Calculated properties

With vdW-DF-cx, we obtain for Ag₂VPO₆ (space group C2/m, no. 12) (8 GPa) a computed smallest direct gap of 1.765 eV.